Calculated properties

Calculations on the reaction Rh(acac)(CO)2* → Rh(CO)2* + acac* on Rh(211) precovered with 11.2 B per nm² (1.78 nm² cell, acac: acetylacetonate) with harmonic transition-state theory on r²SCAN+rVV10//rev-vdW-DF2 (remark: the same calculation in rev-vdW-DF2 missed its lab check on clean surfaces' barriers; no saddle, and the path may rise further; the slab's lower magnetic state isn't used; may be too fast, as any rise to the separated fragments isn't counted) yield a log10 of the reaction probability per collision from the gas (300 °C) of 0.0.

With r²SCAN+rVV10, we obtain for O-deficient, Na-doped monoclinic HfO₂ (P21/c), 6.25% of cation sites holding Na and 4.69% of O sites empty for charge neutrality (no applied stress, one SQS realization with cell contents Hf₃₀Na₂O₆₁) a monoclinic angle of 99.2 degrees and a volume per cation site of 34.47 Å³.

Calculations on Zr on Si's site next to interstitial Cu in α-quartz SiO2 [P3221] (in its lowest form at each charge) with DD-r²SCAN (remark: not checked against measurements) yield a relaxation volume (charge +1, Fermi level at the valence band top) of 29.0 Å³, a relaxation volume (charge +1, Fermi level at the conduction band bottom) of 49.6 Å³, a slope of the formation energy with tensile biaxial strain in the (001) plane (charge +1, Fermi level at the valence band top) of -134 meV/%, a slope of the formation energy with tensile strain under uniaxial stress along [100] (charge +1, Fermi level at the valence band top, minimum over orientations) of -93 meV/% and a slope of the formation energy with tensile strain under uniaxial stress along [100] (charge +1, Fermi level at the valence band top, maximum over orientations) of 13 meV/%.

With HSE06, we obtain for Li on Ga's site next to interstitial H in beta-Ga2O3 [C2/m] (charge 0, spin 1/2, on the Ga site with 4 O at a mean 1.84 Å, about C1 symmetry, nucleus: O with 3 Ga at 1.85 to 2.00 Å, 2.5 Å from the atom with the most spin) a net p spin on the atom (in its PAW sphere) of 0.120 electrons.

With optB88-vdW//rev-vdW-DF2, we obtain for the reaction O3* → O2* + O* on Ru(10-15) precovered with 2.2 tmm per nm² (1.35 nm² cell, tmm: trimethylenemethane) (remark: the same calculation in rev-vdW-DF2 missed its lab check on clean surfaces' barriers; an adsorbed state may be short-lived; it may split as it lands; the layer has a lower arrangement that the search missed; the layer rearranges into a higher form than its reference, and a lower one may exist; the search may have missed a lower arrangement of the layer; the barrier may be far too high, as the top wasn't joined to the reactant; no saddle, as the path falls straight to the products; further bonds break past the saddle) an energy of the proposed path's top above the adsorbed reactant of 0.81 eV.

With ωB97M-V/SMD//B3LYP-D4, we obtain for the aqueous oxidation of the Si-Si bond of Si(OH)3-SiH2CH3 (a cluster model of carbon-doped silicon) by HO2⁻ (3 extra explicit H2O, [etchant] = 1 M, multistep oxidation pathway) (remark: this method missed its lab check) a Gibbs energy of the reactant complex relative to the separated reactants (25 °C) of -11.5 kJ/mol, a Gibbs energy of the first transition state relative to the separated reactants (Si-O forms, 25 °C) of 26.7 kJ/mol, a Gibbs energy of the intermediate relative to the separated reactants (adduct, 25 °C) of 4.9 kJ/mol, a Gibbs energy of the second transition state relative to the separated reactants (Si-O forms, Si-Si breaks, O-O breaks and H transfer, 25 °C) of 28.9 kJ/mol and a Gibbs energy of the product complex relative to the separated reactants (25 °C) of -571.4 kJ/mol.

Calculations on a pair made of a Ta substitutional on Zr and a Ca substitutional on Zr in m-zirconium dioxide (charge -2, spin 1/2, about C1 symmetry, nucleus: Zr with 7 O at 1.98 to 2.34 Å, 3.9 Å from the atom with the most spin) with HSE06 (remark: not checked against measurements) yield a quadrupole coupling eQVzz/h of ⁹¹Zr of -33.5 MHz and a field-gradient asymmetry η of 0.37.

Calculations on a pair made of the Be vacancy and a Cd substitutional on Be in bromellite (beryllium oxide) (at the lowest point of the migration energy curve) with r²SCAN (remark: a rival form or path lies close; not checked against measurements) yield a lowest principal value of the elastic dipole (positive if it expands the crystal) (charge -2, Fermi level at the valence band top) of 17.0 eV, a middle principal value of the elastic dipole (positive if it expands the crystal) (charge -2, Fermi level at the valence band top) of 31.7 eV and a highest principal value of the elastic dipole (positive if it expands the crystal) (charge -2, Fermi level at the valence band top) of 34.7 eV.

With r²SCAN, we obtain for a Zn atom (bonded to 4 O; 2.24 Å from the defect) at interstitial H (charge -1; as a hydroxyl; nearest metals Zn at 2.2 Å, Zn at 2.4 Å, Zn at 2.5 Å, Zn at 2.5 Å and Zn at 2.6 Å) in a-In-Zn-O (cation ratio In:Zn = 1:3) (remark: such values missed their lab check; a learned potential made the glass; it may ionize in a larger cell; metals trap two of the electrons, and in HSE06 such forms are almost never as stable as charge +1) a quadrupole coupling C_Q of ⁶⁷Zn of 38.1 MHz and a field-gradient asymmetry η of 0.28.

With HSE06 on r²SCAN geometries, we obtain for an O atom (neighbours In at 2.13 Å (which has 4 O), In at 2.14 Å (5 O), In at 2.19 Å (6 O), In at 2.23 Å (6 O); 3.53 Å from the defect) at an O vacancy holding one H (charge 0; as H on metal; the missing O was bonded to 2 In and 1 Zn; nearest metals In at 2.1 Å, In at 2.2 Å, Zn at 2.8 Å, In at 3.5 Å and Zn at 3.7 Å) in a-In-Zn-O (cation ratio In:Zn = 2:1) (remark: a learned potential made the glass; it may ionize in a larger cell; this form is never the stable one in HSE06) a net s spin on the atom (in its PAW sphere) of 0.007 electrons and a net p spin on the atom (in its PAW sphere) of 0.054 electrons.

With r²SCAN, we obtain for C on As's site next to O on As's site in zinc-blende AlAs [F-43m] (charge 0, Cs symmetry, local vibrational mode: the 9th highest of 12 found about its light atoms, mostly of atoms other than the defect's C and O, in a phonon gap) (remark: its lab check passed, but had no case like this; further local modes may be missing) an isotope shift of the harmonic wavenumber (¹³C in place of ¹²C at the defect's C) of -1.0 cm-1.

Calculations on the exchange reaction RuH₃Cl(g) + SiH₄(g) → RuH₄(g) + SiH₃Cl(g) with PBE0-D3(BJ)//ωB97X-D3(BJ) (remark: not checked against measurements; a species has a lower, rearranged form; a species is a high-lying singlet, not what would really form) yield a reaction enthalpy at 298 K of -19.2 kJ/mol.

Calculations on the reaction of HF with HfF₃–OHf(OH)₃ (model compound for HfO₂) that cleaves the Hf–O linkage in aqueous solution (3 additional explicit water molecules, 1 M etchant, pathway in which the metal first binds the incoming group) with PBE0-D3(BJ)/SMD//B3LYP-D4 (remark: this method missed its lab check; the metal has fewer neighbors than in many solids, so may react far more easily than its film; the metal may hold too few waters; ωB97M-V's barriers on metals are below measured ones; forms with a further bridge, which can be much lower, were left out) yield a Gibbs energy barrier at 25 °C (largest rise from the reactants or any minimum reached first) of 58.2 kJ/mol and a log10 of the Eyring rate per bond in s⁻¹ (25 °C, 1 mol/L of etchant) of 2.6.

With r²SCAN+rVV10 with HSE06 band edges, we obtain for a Te substitutional on Se in AsGeSe [Pnna] (remark: a further charge may be stable) an only stable charge of 0.00 e.

With LAK on r²SCAN geometries, we obtain for an O atom (bonded to 2 In and 1 Ga; 3.26 Å from the defect) at an O vacancy (charge +2; the missing O was bonded to 2 In and 1 Ga; nearest metals Ga at 2.1 Å, In at 2.5 Å, In at 2.7 Å, In at 3.1 Å and In at 3.2 Å) in a-In-Ga-O (cation ratio In:Ga = 3:1) (remark: such values missed their lab check; a learned potential made the glass) a quadrupole coupling C_Q of ¹⁷O of 4.63 MHz.

Calculations on the gas-phase protolysis RhCp(CO)2 + PH3 → Rh(PH2)(CO)2 + CpH with ωB97M-V//ωB97X-D3(BJ) (remark: this method missed its lab check on activation energies; the saddle lies below the separated products) yield an activation enthalpy at 298 K (from separated reactants, singlet path) of 104.2 kJ/mol.